Computed values

near-interfacial H_i defect in an a-ZrO₂/a-Al₂O₃ stack, site in a-ZrO₂ at 4.2 Å from interface no. 2, bound to 1 O in the +1 state and to 2 Zr in the -2 state; HSE06 (remark: one site in one model; the H stays a proton, with its electrons on the stack's own atoms; this method missed its lab check); effective correlation energy U_eff at charge state 0 -2.06 eV; effective correlation energy U_eff at charge state -1 2.28 eV
As on Al's site near the interface of Al2O3 on cation-terminated In0.5Ga0.5As(001), 5.8 Å into the amorphous Al2O3 from interface 1, the upper cation-terminated (001) face of In0.5Ga0.5As against Al2O3, at a site bonded to 5 O; HISS (remark: one site in one model; includes a wider rearrangement of the stack; not converged with the cell's size; the same calculation in HSE06 missed its lab check); effective correlation energy U_eff at charge state +1 -2.51 eV
a C vacancy near the interface of SiO2 on 4H-SiC(1-100), 0.2 Å into the 4H-SiC from interface 2, at a site bonded to 1 O + 3 Si; HSE06 (remark: one site in one model; the defect moves or rebonds away from this site; includes a wider rearrangement of the stack; this method missed its lab check); effective correlation energy U_eff at charge state +1 -0.45 eV; effective correlation energy U_eff at charge state 0 3.97 eV; effective correlation energy U_eff at charge state -1 -0.43 eV
interstitial B near the interface of HfO2/SiO2 on Si(001) (model 2), 0.0 Å into the amorphous SiO2 from interface 3, the second interface of SiO2 with HfO2, bonded to 2 O at charge +3, bonded to 2 Hf + 1 O at charge -1; r2SCAN (remark: one site in one model; a lower electronic state wasn't relaxed; includes a wider rearrangement of the stack; the defect moves or rebonds away from this site; not converged with the cell's size; its depth differs with its charge; the same calculation in HSE06 missed its lab check); effective correlation energy U_eff at charge state 0 -1.41 eV
silicon monovacancy near the interface of Al₂O₃ with the (001) face of silicon, 8.6 Å into the Si from interface 2, the lower (001) face of Si against Al2O3, at a site bonded to 4 Si; r2SCAN (remark: one site in one model; a nearby site is lower; a lower state of another sort isn't counted; not converged with the cell's size; a broken-symmetry spin state; the same calculation in HSE06 missed its lab check); effective correlation energy U_eff at charge state -1 0.36 eV
O vacancy near the o-HfO₂(100)/a-SiO₂ interface, distance to interface 2 = 5.9 Å, in a-SiO₂, Si coordination number 2; r2SCAN (remark: one site in one model; the same calculation in HSE06 missed its lab check); effective correlation energy U_eff at charge state +1 -1.45 eV
Ge vacancy near the interface between SiO₂ and relaxed Si₀.₂₅Ge₀.₇₅(001), z = 6.1 Å into Si₀.₂₅Ge₀.₇₅, with z = 0 at interface 2, site surrounded by 3 Ge and 1 Si nearest neighbours; TASK (remark: one site in one model; a nearby site is lower; a lower state of another sort isn't counted; the same calculation in HSE06 missed its lab check); effective correlation energy U_eff at charge state -1 0.43 eV; effective correlation energy U_eff at charge state -2 0.34 eV; effective correlation energy U_eff at charge state -3 0.26 eV
V_As near the interface of coherently strained In₀.₅Ga₀.₅P on GaAs(001), 2.1 Å deep in GaAs, measured from interface 1, 4-fold coordinated by Ga; HSE06 (remark: one site in one model; this method missed its lab check); effective correlation energy U_eff at charge state +2 -0.31 eV; effective correlation energy U_eff at charge state +1 1.01 eV; effective correlation energy U_eff at charge state 0 -0.07 eV
interstitial H near the interface of nitrided SiO2 on Si0.75Ge0.25(110) strained to Si, depth 9.5 Å in Si₀.₇₅Ge₀.₂₅ (interface 1), 2-fold Si coordination for q = +1, 1-fold for q = -1; HISS (remark: one site in one model; the same calculation in HSE06 missed its lab check); effective correlation energy U_eff at charge state 0 -0.41 eV
an Al vacancy near the interface of Al2O3 on Al0.25Ga0.75N(0001), 3.4 Å into the Al0.25Ga0.75N from interface 1, the Ga face, (0001), of Al0.25Ga0.75N against Al2O3, at a site bonded to 4 N; HSE06 (remark: one site in one model; the defect moves or rebonds away from this site; a broken-symmetry spin state; this method missed its lab check); effective correlation energy U_eff at charge state +2 -0.16 eV; effective correlation energy U_eff at charge state +1 0.11 eV
interstitial H near the interface of amorphous Al2O3 on SnO(001), depth 0.2 Å in SnO from interface 1, O-bonded (1) at charge +1, Sn-bonded (1) at charge -1; HISS (remark: one site in one model; the same calculation in HSE06 missed its lab check); effective correlation energy U_eff at charge state 0 -2.45 eV
O vacancy near the o-Hf₀.₅Zr₀.₅O₂(100)/a-Al₂O₃ interface, depth 5.8 Å into o-Hf₀.₅Zr₀.₅O₂ measured from interface 2, 2 Hf + 1 Zr coordination; HISS (remark: one site in one model; the same calculation in HSE06 missed its lab check); effective correlation energy U_eff at charge state +1 0.45 eV
an O vacancy near the interface of Al2O3 on In-terminated InP(001), 0.1 Å into the amorphous Al2O3 from interface 1, the upper cation-terminated (001) face of InP against Al2O3, at a site bonded to 1 Al + 2 In; HSE06 (remark: one site in one model; includes a wider rearrangement of the stack; not converged with the cell's size; a lower structure may be missing; this method missed its lab check); effective correlation energy U_eff at charge state +1 -0.36 eV
N vacancy close to the GaN(0001)/Al₂SiO₅ interface, 6.2 Å into the GaN from interface 2 (N-face (0001̄) GaN against Al₂SiO₅), site bonded to 4 Ga; TASK (remark: one site in one model; the same calculation in HSE06 missed its lab check); effective correlation energy U_eff at charge state +2 -0.22 eV; effective correlation energy U_eff at charge state +1 2.76 eV; effective correlation energy U_eff at charge state 0 0.06 eV
interstitial O in amorphous In-Ga-O with an In/Ga atomic ratio of 2/1, site whose relaxed q = 0 state is a peroxy group, bonds in Å: first O to Ga 2.07, In 2.31 and In 2.55, second O to In 2.14 and 2.19; HSE06 (relaxed in HSE06) (remark: a learned potential made the glass; not checked against measurements, and a related check on crystals missed; one site in one model); effective correlation energy U_eff -0.90 eV
N on O's site near the interface of amorphous SiO2 on amorphous InGaZnO4, 5.5 Å into the amorphous SiO2 from interface 1, at a site bonded to 2 Si; HISS (remark: one site in one model; not converged with the cell's size; the same calculation in HSE06 missed its lab check); effective correlation energy U_eff at charge state +1 -0.96 eV